DFT results

## Bi<sub>2</sub>In<sub>5</sub>PSb<sub>2</sub> [R3m], lattice parameters set to Ga<sub>5</sub>PBi<sub>2</sub>Sb<sub>2</sub> values
r2SCAN+rVV10+SOC results
average DOS within approximately ±0.2 eV of the Fermi level: 0.045 states/eV per atom

## TiIrPtNi intermetallic [Pmmm]
r2SCAN+rVV10 results
remark: doubtful: the cells may be in different spin or electronic states, so their differences needn't come from the stated change
average DOS within approximately ±0.2 eV of the Fermi level: 0.749 states/eV per atom
mean Fermi speed: 2.868 10⁵ m/s

## Nb2TiMo [C2/m]
r2SCAN results
average DOS within approximately ±0.2 eV of the Fermi level: 1.220 states/eV per atom
mean Fermi speed: 4.519 10⁵ m/s
intraband plasma frequency ω<sub>p</sub> (isotropic average): 7.056 eV
direction-averaged resistivity scaling figure of merit (ρ<sub>0λ</sub>): 5.435 10⁻¹⁶ Ω m²

## CaLa<sub>2</sub>Cu intermetallic [P4/mmm]
HSE06 results
average DOS within approximately ±0.2 eV of the Fermi level: 0.677 states/eV per atom

## Zr<sub>2</sub>ZnN (zirconium zinc nitride) [P6<sub>3</sub>/mmc]
PBEsol results
average DOS within approximately ±0.2 eV of the Fermi level: 0.474 states/eV per atom

## TaNiB (tantalum nickel boride) [Cmcm]
PBEsol results
average DOS within approximately ±0.2 eV of the Fermi level: 0.347 states/eV per atom
intraband plasma frequency ω<sub>p</sub> (isotropic average): 3.624 eV
direction-averaged resistivity scaling figure of merit (ρ<sub>0λ</sub>): 15.96 10⁻¹⁶ Ω m²

## Y3InN [Pm-3m], on the lattice of Sc3InN
r2SCAN results
average DOS within approximately ±0.2 eV of the Fermi level: 0.285 states/eV per atom

## NiAg4Sn [C2/m], on the lattice of PdAg4Sn
HSEsol results
average DOS within approximately ±0.2 eV of the Fermi level: 0.299 states/eV per atom

## WNbC (tungsten niobium carbide) [P-3m1]
PBEsol results
average DOS within approximately ±0.2 eV of the Fermi level: 0.383 states/eV per atom
Hill-averaged shear modulus G<sub>H</sub>: 153.9 GPa
polycrystalline Young's modulus (Hill): 389.7 GPa
C<sub>11</sub>: 511.8 GPa
C<sub>12</sub>: 137.1 GPa
C<sub>13</sub>: 174.9 GPa

## ordered IrIn<sub>0.5</sub>Ga<sub>0.5</sub> [P4/mmm]
vdW-DF-cx results
average DOS within approximately ±0.2 eV of the Fermi level: 0.337 states/eV per atom
mean Fermi speed: 7.178 10⁵ m/s

## TaNi2Ga [Fm-3m], on the lattice of HfNi2Ga
LDA results
average DOS within approximately ±0.2 eV of the Fermi level: 0.557 states/eV per atom
mean Fermi speed: 3.683 10⁵ m/s
highest spin magnetic moment among all atomic sites: 0.000 Bohr magnetons

## CuNi2InSb [P3m1]
MS-PBEl results
average DOS within approximately ±0.2 eV of the Fermi level: 0.358 states/eV per atom

## LaTi2PdAu [I4mm], on the lattice of LaTi2PdRh
LDA results
average DOS within approximately ±0.2 eV of the Fermi level: 1.255 states/eV per atom

## Cs2HgI [Cmcm]
PBEsol results
remark: doubtful
average DOS within approximately ±0.2 eV of the Fermi level: 0.383 states/eV per atom

## ordered Pt<sub>3</sub>Te<sub>1.5</sub>Se<sub>0.5</sub> [R3]
r2SCAN results
remark: doubtful
average DOS within approximately ±0.2 eV of the Fermi level: 0.299 states/eV per atom

## IrAg<sub>7</sub> intermetallic [Fm-3m]
rMS-RPBEl results
average DOS within approximately ±0.2 eV of the Fermi level: 0.414 states/eV per atom